Relaxed structures from a DFT study of In on Ga's site at the Ga core of the 30° Shockley partial in GaP (F-43m)

They can include metastable forms and reference structures, such as a clean host or a free molecule. Learned potentials proposed many of the starting structures, and made any amorphous part.

The defect in the dipole's cell (Ga287InP288, charge -2), relaxed in r2SCAN:
576
Lattice="20.6184 -18.908 0.9328 19.5518 18.908 -0.8187 0 0 15.4207" pbc="T T T"
P 12.015 9.041 -0.35
Ga 27.625 9.845 -0.269
P 16.533 5.89 -0.181
Ga 25.441 6.679 -0.194
P 18.743 9.033 -0.156
P 25.415 9.034 -0.195
Ga 14.264 9.806 -0.22
P 14.294 12.168 -0.187
Ga 23.285 3.532 -0.095
P 23.224 5.89 -0.145
Ga 18.762 6.672 -0.147
Ga 20.971 9.819 -0.148
P 20.978 12.179 -0.111
Ga 16.534 12.964 -0.119
Ga 23.203 12.972 -0.135
P 23.235 15.33 -0.06
Ga 14.571 0.377 0.036
P 16.615 15.325 -0.019
Ga 18.849 16.13 0.001
P 12.401 -0.424 0.069
Ga 25.807 -2.746 0.231
Ga 12.456 -2.782 0.256
P 30.429 -3.444 0.375
Ga 10.316 -6.01 0.456
Ga 30.408 -5.833 0.473
P 10.308 -3.7 0.458
P 8.074 -6.726 0.583
Ga 5.899 -2.764 0.713
Ga 32.703 -2.701 0.86
P 5.975 -0.397 0.895
Ga 3.811 0.404 0.944
P 39.627 -0.408 1.079
Ga 37.435 0.398 1.134
P 32.873 -0.351 1.244
P 4.065 2.766 1.167
Ga 6.342 3.524 1.242
P 6.388 5.898 1.326
Ga 33.164 3.615 1.457
P 33.2 5.96 1.487
Ga 8.643 6.657 1.49
P 10.974 2.688 1.614
P 30.953 2.891 1.612
P 13.16 5.884 1.65
Ga 28.757 6.739 1.616
P 28.744 9.08 1.637
Ga 10.894 9.858 1.551
Ga 13.199 3.515 1.72
P 26.559 5.904 1.726
Ga 15.398 6.665 1.734
P 15.391 9.027 1.718
Ga 24.303 9.817 1.741
P 17.724 2.744 1.828
P 24.403 2.749 1.837
Ga 19.944 3.528 1.842
Ga 26.612 3.543 1.777
P 19.886 5.887 1.788
Ga 22.108 6.672 1.782
P 22.082 9.03 1.775
Ga 17.624 9.816 1.77
P 17.644 12.177 1.809
P 24.3 12.17 1.776
Ga 19.876 12.969 1.828
P 9.151 -0.594 1.891
P 28.888 -0.388 1.88
Ga 24.53 0.39 1.934
P 19.933 15.329 1.916
Ga 22.16 16.135 1.896
P 15.66 -0.402 1.997
P 22.321 -0.403 1.968
Ga 11.248 0.346 1.968
Ga 17.86 0.387 1.968
P 18.01 -16.14 2.13
Ga 20.236 -15.344 2.1
P 20.227 -3.544 2.102
Ga 15.765 -2.76 2.116
Ga 22.446 -2.76 2.106
P 20.297 -12.981 2.17
Ga 15.865 -12.177 2.227
Ga 22.531 -12.197 2.182
P 15.868 -9.823 2.246
P 22.55 -9.833 2.204
Ga 24.787 -9.053 2.247
Ga 18.088 -9.042 2.204
P 18.065 -6.685 2.184
P 24.777 -6.689 2.217
Ga 20.286 -5.902 2.169
P 13.565 -3.559 2.191
P 26.97 -3.534 2.191
Ga 29.204 -2.708 2.227
Ga 30.941 0.632 2.246
Ga 13.61 -5.913 2.25
Ga 27.013 -5.897 2.283
P 29.28 -9.865 2.384
Ga 11.423 -9.074 2.366
P 11.411 -6.735 2.385
P 31.533 -6.666 2.436
Ga 9.186 -2.854 2.365
Ga 6.964 -5.948 2.529
P 6.975 -3.609 2.596
Ga 33.788 -5.916 2.653
P 33.844 -3.553 2.756
Ga 36.111 -2.778 2.838
Ga 7.243 0.366 2.809
P 2.724 -0.404 2.865
Ga 0.535 0.402 2.923
P 36.333 -0.418 3.043
Ga 34.143 0.362 3.145
P 7.489 2.719 3.174
P 34.248 2.753 3.336
P 9.773 5.84 3.449
Ga 32.095 6.731 3.432
Ga 9.774 3.444 3.47
P 29.857 6.023 3.544
P 12.016 9.043 3.505
Ga 29.885 3.701 3.551
Ga 12.011 6.66 3.552
Ga 14.26 9.821 3.629
Ga 27.634 9.842 3.585
P 14.356 2.736 3.687
P 27.726 2.759 3.697
Ga 16.584 3.522 3.737
P 16.533 5.882 3.674
P 23.228 5.892 3.709
Ga 18.761 6.668 3.709
Ga 25.445 6.686 3.659
P 18.745 9.029 3.699
P 25.418 9.04 3.659
Ga 20.973 9.818 3.708
P 14.283 12.19 3.658
P 20.985 12.178 3.744
Ga 16.526 12.969 3.737
Ga 23.211 12.973 3.72
Ga 27.799 0.376 3.822
P 21.072 2.744 3.78
Ga 23.284 3.533 3.759
P 16.585 15.331 3.831
P 23.257 15.332 3.795
P 18.996 -0.401 3.899
P 25.604 -0.404 3.898
Ga 14.509 0.379 3.903
Ga 21.2 0.387 3.884
Ga 18.826 16.131 3.853
P 21.333 -16.137 4.02
Ga 23.579 -15.345 4.032
P 16.891 -3.547 4.045
Ga 19.1 -2.758 4.016
P 12.308 -0.42 3.956
Ga 16.904 -15.348 4.074
P 16.963 -12.983 4.138
P 23.643 -12.981 4.11
Ga 19.186 -12.195 4.105
P 19.2 -9.833 4.128
Ga 21.428 -9.05 4.127
P 21.41 -6.689 4.104
Ga 16.946 -5.902 4.111
Ga 23.64 -5.908 4.129
P 23.584 -3.549 4.053
Ga 12.44 -2.774 4.115
Ga 25.813 -2.755 4.084
Ga 25.89 -12.207 4.175
P 25.916 -9.835 4.188
Ga 14.756 -9.043 4.184
P 14.734 -6.692 4.168
P 28.17 -6.667 4.236
P 30.438 -3.444 4.229
P 12.544 -9.838 4.272
Ga 28.161 -9.049 4.287
Ga 10.286 -5.931 4.314
Ga 30.412 -5.834 4.326
P 10.251 -3.582 4.319
P 8.071 -6.721 4.438
Ga 5.932 -2.778 4.564
Ga 32.729 -2.734 4.671
P 6.08 -0.412 4.715
Ga 31.003 0.627 4.727
Ga 3.885 0.397 4.782
P 39.582 -0.407 4.946
Ga 37.383 0.396 5.014
P 4.08 2.763 5.018
P 33.049 -0.413 5.087
Ga 6.35 3.527 5.09
P 6.392 5.899 5.176
Ga 33.184 3.609 5.283
P 33.208 5.955 5.336
Ga 8.646 6.655 5.344
P 30.985 2.872 5.429
Ga 10.894 9.857 5.406
P 10.954 2.686 5.471
P 13.155 5.876 5.506
Ga 28.754 6.743 5.496
P 28.743 9.083 5.503
Ga 13.19 3.504 5.58
Ga 26.604 3.547 5.612
P 19.887 5.887 5.644
P 26.555 5.907 5.581
Ga 15.394 6.66 5.584
Ga 22.109 6.672 5.637
P 15.39 9.023 5.561
P 22.082 9.029 5.632
Ga 17.624 9.813 5.622
Ga 24.303 9.816 5.598
P 24.298 12.168 5.635
P 29.058 -0.34 5.726
P 17.727 2.744 5.684
P 24.397 2.748 5.692
Ga 19.946 3.528 5.698
P 17.646 12.174 5.656
Ga 19.878 12.968 5.678
Ga 22.164 16.137 5.74
P 15.673 -0.404 5.827
P 22.3 -0.406 5.833
Ga 17.87 0.387 5.808
Ga 24.5 0.389 5.81
P 19.937 15.329 5.755
Ga 11.146 0.345 5.867
P 17.997 -16.142 5.988
Ga 20.227 -15.345 5.957
P 20.293 -12.982 6.026
Ga 22.527 -12.195 6.037
P 18.063 -6.686 6.041
Ga 20.284 -5.904 6.024
P 13.569 -3.562 6.035
P 20.223 -3.546 5.956
P 26.989 -3.519 6.042
Ga 15.768 -2.761 5.964
Ga 22.441 -2.762 5.957
Ga 15.868 -12.177 6.079
P 15.869 -9.823 6.102
P 22.55 -9.831 6.058
Ga 18.088 -9.043 6.059
Ga 24.789 -9.05 6.103
P 24.783 -6.683 6.071
Ga 13.613 -5.915 6.099
Ga 27.021 -5.886 6.136
Ga 29.228 -2.678 6.076
P 29.28 -9.867 6.24
Ga 11.421 -9.073 6.206
P 11.411 -6.735 6.208
P 31.53 -6.667 6.292
Ga 9.177 -2.856 6.313
Ga 6.962 -5.951 6.39
Ga 33.783 -5.915 6.512
P 6.966 -3.613 6.47
P 33.829 -3.55 6.599
Ga 36.092 -2.767 6.698
P 2.744 -0.401 6.689
Ga 7.125 0.379 6.703
P 9.21 -0.585 6.755
Ga 0.553 0.401 6.752
P 36.261 -0.403 6.934
P 7.466 2.725 7.032
Ga 34.052 0.419 7.061
P 34.233 2.785 7.199
Ga 9.763 3.438 7.333
P 9.767 5.834 7.306
Ga 32.09 6.725 7.281
Ga 29.891 3.594 7.387
P 29.873 5.951 7.389
Ga 12.006 6.656 7.407
P 12.015 9.038 7.358
Ga 27.624 9.847 7.441
P 14.365 2.735 7.541
P 27.706 2.775 7.542
P 16.533 5.891 7.53
Ga 25.441 6.679 7.516
P 25.415 9.034 7.515
Ga 14.264 9.804 7.475
P 14.296 12.164 7.495
Ga 27.872 0.422 7.617
P 21.07 2.742 7.638
Ga 16.586 3.53 7.591
Ga 23.285 3.532 7.616
P 23.224 5.89 7.566
Ga 18.762 6.672 7.564
P 18.742 9.032 7.555
Ga 20.971 9.819 7.563
P 20.978 12.179 7.6
Ga 16.533 12.964 7.584
Ga 23.203 12.972 7.576
P 25.658 -0.393 7.724
Ga 14.571 0.377 7.747
Ga 21.183 0.384 7.747
P 16.611 15.326 7.662
P 23.235 15.33 7.652
Ga 18.846 16.13 7.696
P 12.401 -0.424 7.78
P 18.977 -0.402 7.761
P 21.338 -16.139 7.869
Ga 16.902 -15.345 7.934
Ga 23.583 -15.348 7.882
P 16.884 -3.545 7.902
P 23.58 -3.546 7.9
Ga 19.096 -2.759 7.873
Ga 25.804 -2.748 7.922
P 16.96 -12.981 7.994
P 23.644 -12.983 7.961
Ga 19.184 -12.195 7.961
Ga 25.892 -12.213 8.029
P 19.2 -9.833 7.983
P 25.915 -9.84 8.042
Ga 14.749 -9.046 8.038
Ga 21.428 -9.05 7.982
P 14.726 -6.692 8.025
P 21.411 -6.689 7.958
Ga 16.941 -5.902 7.967
Ga 23.64 -5.906 7.98
Ga 12.456 -2.782 7.967
P 12.532 -9.834 8.124
Ga 28.159 -9.053 8.142
P 28.165 -6.671 8.091
P 30.418 -3.449 8.087
Ga 10.315 -6.01 8.167
Ga 30.405 -5.838 8.182
P 10.309 -3.7 8.17
P 8.074 -6.726 8.294
Ga 5.9 -2.764 8.424
Ga 32.696 -2.705 8.508
P 5.975 -0.397 8.605
Ga 3.81 0.403 8.654
P 39.622 -0.409 8.785
Ga 37.428 0.396 8.841
P 4.064 2.765 8.878
P 32.869 -0.36 8.958
Ga 6.341 3.522 8.953
P 6.387 5.895 9.036
Ga 33.161 3.612 9.153
P 33.199 5.957 9.191
Ga 8.642 6.654 9.2
P 10.974 2.689 9.325
P 30.951 2.885 9.323
Ga 28.757 6.74 9.321
P 28.744 9.081 9.345
Ga 10.892 9.853 9.26
Ga 13.199 3.515 9.43
P 13.159 5.885 9.361
P 26.559 5.904 9.435
Ga 15.396 6.67 9.443
P 15.386 9.034 9.424
P 17.724 2.745 9.54
P 24.404 2.748 9.547
Ga 26.612 3.543 9.486
P 19.885 5.888 9.5
Ga 22.108 6.673 9.494
P 22.081 9.03 9.487
Ga 17.622 9.818 9.479
Ga 24.303 9.817 9.452
P 17.639 12.181 9.517
P 24.299 12.17 9.487
Ga 19.873 12.971 9.537
P 9.152 -0.594 9.602
P 28.88 -0.39 9.588
Ga 24.53 0.389 9.642
Ga 19.944 3.529 9.553
P 19.924 15.331 9.62
Ga 22.154 16.134 9.604
P 15.661 -0.402 9.708
P 22.321 -0.404 9.678
Ga 11.248 0.346 9.678
Ga 17.86 0.387 9.679
P 18.008 -16.142 9.838
Ga 20.234 -15.346 9.808
P 20.228 -3.545 9.81
Ga 15.767 -2.759 9.827
Ga 22.448 -2.761 9.812
P 20.295 -12.983 9.88
Ga 15.864 -12.179 9.935
Ga 22.528 -12.2 9.891
P 22.546 -9.837 9.913
Ga 18.087 -9.043 9.913
P 18.065 -6.686 9.893
P 24.768 -6.695 9.925
Ga 20.286 -5.903 9.878
P 13.566 -3.559 9.901
P 26.934 -3.544 9.887
Ga 29.151 -2.717 9.91
P 15.867 -9.824 9.955
Ga 24.782 -9.058 9.957
Ga 13.611 -5.913 9.96
Ga 27.002 -5.906 9.989
Ga 30.936 0.624 9.96
P 29.277 -9.869 10.095
Ga 11.423 -9.074 10.075
P 11.411 -6.736 10.095
P 31.532 -6.673 10.144
Ga 9.186 -2.854 10.077
Ga 6.963 -5.948 10.24
Ga 33.797 -5.944 10.339
P 6.974 -3.609 10.307
P 33.894 -3.599 10.341
Ga 36.129 -2.782 10.526
Ga 7.242 0.365 10.52
P 2.721 -0.404 10.574
Ga 0.531 0.4 10.631
P 36.332 -0.42 10.753
Ga 34.152 0.391 10.846
P 7.489 2.718 10.885
P 34.254 2.776 11.035
Ga 32.097 6.73 11.139
Ga 9.774 3.444 11.181
P 9.772 5.84 11.159
P 29.856 6.031 11.25
P 12.015 9.044 11.216
Ga 29.88 3.711 11.254
Ga 12.01 6.66 11.262
Ga 14.258 9.825 11.34
Ga 27.634 9.842 11.295
P 14.356 2.737 11.398
P 27.725 2.76 11.406
Ga 16.583 3.525 11.448
P 16.53 5.887 11.385
P 23.229 5.891 11.419
Ga 18.76 6.671 11.42
Ga 25.446 6.686 11.369
P 18.742 9.032 11.409
P 25.418 9.04 11.369
Ga 20.971 9.82 11.418
P 14.28 12.194 11.368
Ga 16.524 12.972 11.447
Ga 23.208 12.974 11.431
Ga 27.798 0.376 11.534
P 21.073 2.744 11.491
Ga 23.285 3.532 11.469
P 20.981 12.18 11.454
P 16.578 15.334 11.541
P 23.251 15.333 11.505
P 18.997 -0.401 11.61
P 25.602 -0.404 11.609
Ga 14.51 0.38 11.614
Ga 21.201 0.386 11.594
Ga 18.821 16.131 11.562
P 21.33 -16.139 11.729
Ga 23.575 -15.349 11.742
Ga 19.103 -2.759 11.727
P 12.308 -0.42 11.666
Ga 16.91 -15.338 11.781
P 16.965 -12.976 11.847
P 23.639 -12.985 11.82
Ga 19.188 -12.192 11.815
P 19.2 -9.831 11.838
Ga 21.427 -9.05 11.838
P 21.408 -6.689 11.815
Ga 16.947 -5.902 11.821
Ga 23.638 -5.91 11.839
P 23.577 -3.55 11.764
P 16.894 -3.547 11.756
Ga 12.44 -2.774 11.825
Ga 25.803 -2.755 11.794
Ga 25.886 -12.214 11.886
P 25.907 -9.845 11.898
Ga 14.756 -9.043 11.893
P 14.735 -6.691 11.878
P 28.147 -6.691 11.945
P 30.29 -3.495 11.91
P 12.545 -9.839 11.98
Ga 28.149 -9.066 11.998
Ga 10.287 -5.931 12.024
Ga 30.381 -5.868 12.029
P 10.251 -3.582 12.029
P 8.071 -6.721 12.148
Ga 5.928 -2.778 12.275
In 32.691 -2.733 12.38
P 6.078 -0.413 12.425
Ga 30.994 0.66 12.443
Ga 3.883 0.396 12.492
P 39.582 -0.406 12.656
Ga 37.384 0.398 12.724
P 4.079 2.762 12.728
P 33.07 -0.281 12.823
Ga 6.349 3.526 12.8
P 6.391 5.898 12.886
Ga 33.186 3.611 12.993
P 33.21 5.958 13.046
P 30.977 2.9 13.138
Ga 8.646 6.654 13.055
Ga 10.893 9.86 13.117
P 10.954 2.687 13.181
P 13.154 5.878 13.217
Ga 28.754 6.745 13.205
P 28.743 9.084 13.213
Ga 13.191 3.505 13.29
Ga 26.605 3.547 13.323
P 26.555 5.907 13.291
Ga 15.393 6.666 13.297
Ga 22.109 6.672 13.346
P 15.386 9.031 13.277
P 22.082 9.029 13.341
Ga 17.622 9.815 13.334
Ga 24.303 9.816 13.308
P 24.297 12.168 13.345
P 29.059 -0.339 13.437
P 17.727 2.745 13.394
P 24.398 2.748 13.403
Ga 19.947 3.529 13.408
P 19.887 5.888 13.353
P 17.642 12.178 13.369
Ga 19.875 12.97 13.39
P 15.674 -0.404 13.537
P 22.301 -0.406 13.545
Ga 17.87 0.388 13.518
Ga 24.501 0.388 13.522
P 19.928 15.331 13.47
Ga 22.158 16.137 13.452
Ga 11.146 0.345 13.577
P 17.995 -16.139 13.698
Ga 20.225 -15.345 13.667
P 20.293 -12.982 13.736
Ga 22.527 -12.196 13.748
Ga 20.285 -5.903 13.736
P 13.569 -3.562 13.745
P 20.225 -3.546 13.669
Ga 15.769 -2.761 13.674
Ga 22.444 -2.762 13.672
Ga 15.87 -12.174 13.789
P 15.87 -9.821 13.813
P 22.549 -9.832 13.769
Ga 24.786 -9.052 13.814
Ga 18.089 -9.041 13.77
P 18.064 -6.684 13.752
P 24.778 -6.685 13.783
Ga 13.613 -5.915 13.809
Ga 27.016 -5.89 13.849
P 26.964 -3.521 13.763
Ga 29.192 -2.68 13.797
Ga 11.423 -9.074 13.916
P 11.412 -6.736 13.918
P 29.279 -9.868 13.95
P 31.529 -6.663 14.001
Ga 9.176 -2.857 14.022
Ga 6.962 -5.952 14.1
Ga 33.792 -5.932 14.243
P 6.965 -3.613 14.179
P 33.891 -3.582 14.432
Ga 36.121 -2.767 14.435
P 2.743 -0.401 14.4
Ga 7.125 0.379 14.413
P 9.21 -0.585 14.462
Ga 0.553 0.401 14.463
P 36.271 -0.399 14.651
P 7.466 2.725 14.742
Ga 34.078 0.46 14.799
P 34.242 2.815 14.921
Ga 9.763 3.438 15.043
P 9.768 5.835 15.018
Ga 32.092 6.725 14.993
Ga 29.887 3.604 15.101
P 29.872 5.958 15.103
Ga 12.006 6.658 15.117
Ga 27.874 0.421 15.329
P 14.365 2.735 15.251
P 21.071 2.743 15.348
P 27.706 2.775 15.254
Ga 16.586 3.53 15.3
P 25.66 -0.392 15.438
P 18.977 -0.402 15.471
Ga 21.183 0.384 15.457
P 21.337 -16.138 15.58
Ga 16.911 -15.332 15.648
Ga 23.582 -15.347 15.592
P 16.884 -3.545 15.613
P 23.582 -3.544 15.62
Ga 19.096 -2.759 15.584
P 16.965 -12.972 15.706
P 23.644 -12.982 15.672
Ga 19.189 -12.19 15.672
Ga 25.893 -12.212 15.74
P 19.203 -9.829 15.694
Ga 14.75 -9.045 15.749
Ga 21.43 -9.047 15.694
P 14.726 -6.691 15.735
P 21.413 -6.686 15.67
Ga 16.941 -5.902 15.677
Ga 23.642 -5.904 15.694
P 12.533 -9.835 15.835
P 25.916 -9.838 15.753
P 28.167 -6.668 15.803
Ga 28.16 -9.05 15.852
